r2SCAN+SOC predicts that IrPtSn4 in P4/mmm (+1.6% biaxial strain in the (001) plane, other dimensions held) has a strain energy of 8.452 meV/atom and an average in-plane stress (tensile positive) of 3.816 GPa.
MACE-MPA-0 (machine-learned potential) gives rhombohedral LaOsH6 in R-3m (remark: doubtful: it relaxed to a cell whose proportions differ from the given one's by over 8%) an elastic constant C44 of 8.85 GPa, a ν_VRH of 0.325, a polycrystalline longitudinal sound velocity of 3.528 km s⁻¹, a polycrystalline transverse sound velocity of 1.798 km s⁻¹ and an elastic Debye temperature θD of 287.2 K.
PBEsol gives orthorhombic Pt2InZn in Pmmm a polycrystalline longitudinal sound velocity of 4.082 km s⁻¹, a polycrystalline transverse sound velocity of 1.828 km s⁻¹ and an elastic Debye temperature θD of 245.4 K.
PBEsol gives trigonal MgAs2O6 in P-31m a formation energy of -1.70 eV atom⁻¹.